First-principles data

| Compound | Case | Theory | Remark | Result |
|---|---|---|---|---|
| free-standing ZrO2 slab (parent phase: polar orthorhombic Pca21, orientation: (011), cation layers: 8) | polar axis: c, cell: 1x2 (76 Å²), adsorbates: OH⁻ (positive face) and H⁺ (negative face), pairs per cell: 3 | r²SCAN+rVV10 | not checked against measurements; it may have no barrier to the lower form; only metastable | mean cation–O bond length for 2-coordinate O on the negatively polarized surface 2.04 Å; mean net atomic charge from Bader analysis for oxygen bonded to 2 cations on the face at the negative end of the polarisation -1.33 e; mean cation–O bond length for 3-coordinate O on the negatively polarized surface 2.12 Å; mean net atomic charge from Bader analysis for oxygen bonded to 3 cations on the face at the negative end of the polarisation -1.32 e; mean M–(μ_1-OH) distance on the P− side 2.04 Å; mean q_Bader of OH bound to 1 cation (P− surface) -0.66 e |
| antipolar o-HfO2 (100) film (Pbca, freestanding, 7 cation layers thick) | 10.0 x 5.2 x 5.0 Å reference cell for hkl, uncovered surfaces | r²SCAN+rVV10 | not checked against measurements | average M–O_2c bond length at the lower-vacuum-level surface 2.02 Å; avg. O Bader charge (bound to 2 cations, lower-E_vac face) -1.28 e; average M–O_3c bond length at the lower-vacuum-level surface 2.07 Å; avg. O Bader charge (bound to 3 cations, lower-E_vac face) -1.29 e |